Computed values

Calculations on a substitutional sulfur impurity at the oxygen site (site 3 of 4) in Cu4In3GaO8 (space group P2/m, no. 10) (sublattice concentration 1/16) with r²SCAN yield a theoretical widest gap near the Fermi level of 0.742 eV and a theoretical gap between filled and empty levels of 0.742 eV.